We ran vdW-DF3-opt2 on AgBa₂O₄ [I4/mmm, tetragonal] (remark: doubtful: the average over energy may be far from the value at the Fermi level itself, and can even change the other way) and found that its density of states N(E) averaged over approximately E_F ± 0.2 eV is 0.207 states/eV per atom. When AlIn3Sb2Bi2 [Fmm2] is calculated with PET-OMat-S (machine-learned potential), the volume is 36.6 A^3/atom. When BaMg₂O₃ [Immm, orthorhombic] (under biaxial strain of -2.25% in the (010) plane) is calculated with HSE06+BSE, the binding energy of the lowest zero-momentum exciton is 0.571 eV and the index of refraction at 589 nm (excitons included) is 2.012. When MgLi2TiSe4 [I-4] is calculated with r2SCAN, the conduction-band effective mass is 2.01 m_e. When CsIn4Br5 [I4/m] is calculated with r2SCAN, the E_form is -1.06 eV per atom. When B₃N₂P [I-4m2, tetragonal] (-2.4% axial strain in the [110] direction) is calculated with PBEsol, the volume is 7.5 A^3/atom. When MnFeNiGa [F-43m] (at 5 GPa) is calculated with PBEsol, the wavenumber of the lowest-lying optical phonon at the Brillouin zone centre (negative if imaginary) is 223.1 cm⁻¹. When AgZn₃Zr₄ [P4/mmm, tetragonal] is calculated with HSEsol, the density of states N(E) averaged over approximately E_F ± 0.2 eV is 0.449 states/eV per atom. We ran HSE06 on MgYTeSe [Cm] and found that its density of states N(E) averaged over approximately E_F ± 0.4 eV is 0.418 states/eV per atom. When AlB₂N₃ [Imm2, orthorhombic] (at p = 10 GPa) is calculated with r2SCAN, the volume is 7.0 A^3/atom. When Pb₂S₂SeSn₂Te [Cm, monoclinic] is calculated with r²SCAN+rVV10 (remark: doubtful), the conduction-band effective mass is 0.16 m_e. When TiRh2Sn [I4/mmm] is calculated with PBEsol, the theoretical VBM–CBM gap is 0.00 eV. We ran r2SCAN on IrTa₃ [Pm-3n, cubic] (remark: without LO-TO splitting) and found that its maximum zone-center phonon frequency (no LO-TO splitting) is 278 cm⁻¹. We ran evGW@r²SCAN on CdCu₂GeSe₃Te [Cm, monoclinic] (+1% axial strain in the [010] direction) and found that its theoretical E_g (direct) is 0.232 eV. We ran LDA (VWN) on Ir₂Mn [Cmmm, orthorhombic] and found that its magnetization M is 0.74 μB/atom. When ZrTiCo2Cu2In2 [P-4m2] is calculated with PBEsol, the density of states N(E) averaged over approximately E_F ± 0.2 eV is 0.909 states/eV per atom, the arithmetic mean of the Voigt and Reuss shear moduli is 51.11 GPa, the polycrystalline Young's modulus (Hill) is 138.1 GPa, the c11 is 233.4 GPa, the c12 is 96.45 GPa and the c13 is 132.8 GPa. When BaPdSiZn₂ [I4mm, tetragonal] (+1.5% shear, axes [110] and [001]) is calculated with HSE06, the wavenumber of the lowest-lying optical phonon at the Brillouin zone centre (negative if imaginary) is 83.32 cm⁻¹. We ran MACE-MPA-0 (machine-learned potential) on Al₃Ga₂S₈ [C2/m, monoclinic] and found that its bulk modulus K is 74 GPa. When C₂GeTa₄Zn [P-6m2, hexagonal] is calculated with HSEsol, the theoretical VBM–CBM gap is 0.00 eV. We ran r2SCAN on TeZn [P6₃mc, hexagonal] and found that its density ρ is 5.607 g cm⁻³, its mean nearest-neighbour distance is 2.646 angstrom, its a is 4.322 angstrom, its lattice constant c is 35.33 angstrom and its mean distance d_avg of the 4 nearest atoms from the Te site is 2.648 angstrom. Experimentally, TeZn (cubic, F-43m) has a density of 5.51 g/cm³ (298 K). When C₂HfSi [Cm, monoclinic] is calculated with HSE06, the theoretical E_g (direct) is 1.710 eV. We ran Tersoff (force field) on ordered Si₀.₁Ge₀.₉ [I-4m2, tetragonal] (+1.6% axial strain in the [110] direction) and found that its ΔE vs. the undeformed cell is 2.046 meV/atom and its σ (uniaxial, tension positive) is 1.843 GPa. When O₈SbScV₂ [P2, monoclinic] is calculated with HSE06, the theoretical VBM–CBM gap is 3.62 eV. We ran PBEsol on C₃Si₄Sn₃ [R3m, rhombohedral] (remark: without LO-TO splitting) and found that its maximum zone-center phonon frequency (no LO-TO splitting) is 834 cm⁻¹.